With DFT (r2SCAN), we obtain for In$_{2}$AlBAs$_{4}$ (Amm2) a density of 5.118 g/cm³, a mean distance to the nearest neighbour of 2.332 Å, a lattice constant a of 3.989 Å, a lattice constant b of 7.972 Å, a lattice constant c of 11.57 Å and a mean distance from the As site to its first shell of neighbours of 2.354 Å.

With HISS+SOC, we obtain for TiSe2Cl2 (P-1) (on the lattice of ZrSe2Cl2) a theoretical smallest direct gap of 2.270 eV.

Calculations on Pd$_{4}$Ge (palladium germanide) (Cmmm) with TM yield a volume of 15.6 Å³/atom.

Calculations on GeSi$_{7}$ (Cm) (biaxial ε$_{∥}$ = -2.4%, (001) plane) with PBEsol+SOC yield a lowest optical phonon at the zone centre (negative if imaginary) of 78.67 cm⁻¹.

With SCAN, we obtain for the Sc-Ga compound Sc$_{2}$Ga (I4/mmm) a volume of 20.8 Å³/atom.

Calculations on NaBaTi$_{2}$O$_{6}$ (sodium barium titanium oxide) (P4/mmm) with DFT (r2SCAN) yield a density of states within about 0.2 eV of the Fermi level of 0.494 states/eV per atom.

With DFT-PBEsol, we obtain for the La-Ag-Al compound LaAg$_{3}$Al (Cm) (remark: without LO-TO splitting) a highest zone-center phonon frequency of 308 cm-1.

With HSEsol, we obtain for the Sc-Zn compound ScZn$_{2}$ (P$\bar{6}$2m) (remark: doubtful: it includes the strain energy of another functional's geometry) an energy relative to the P6/mmm structure of 15.66 meV/atom.

Calculations on Ag$_{2}$SiSe$_{3}$ (Cmc2$_{1}$) with DFT-PBEsol (remark: doubtful) yield a static dielectric constant of 12.3.

With optB88-vdW, we obtain for NaLaVO$_{4}$ (sodium lanthanum vanadium oxide) (P4/nmm) (remark: not the ground state) a density of states within about 0.4 eV of the Fermi level of 0.400 states/eV per atom, a spin polarisation near the Fermi level of 74.40 % and a largest spin moment on one atom of 0.846 μB.

With DFT-PBEsol, we obtain for Sr$_{2}$BaPbTe$_{4}$ (strontium barium lead telluride) (P2/m) a static dielectric constant of 20.6.

With DFT (LDA), we obtain for CSi3 (P3m1) a density of states within about 0.4 eV of the Fermi level of 0.207 states/eV per atom.

With rVV10, we obtain for Ni$_{2}$Te (nickel telluride) (Cmcm) a lowest optical phonon at the zone centre (negative if imaginary) of 74.03 cm⁻¹.

Calculations on Na$_{2}$PdF$_{6}$ (sodium palladium fluoride) (P$\bar{3}$m1) with DFT-PBEsol (remark: without LO-TO splitting) yield a highest zone-center phonon frequency of 596 cm-1.

With rev-vdW-DF2, we obtain for WMoIrRh (Pmmm) a theoretical band gap of 0.00 eV.

With hybrid DFT (HSE06), we obtain for CuBi$_{2}$CrO$_{6}$ (copper bismuth chromium oxide) (C2/m) a volume of 12.1 Å³/atom.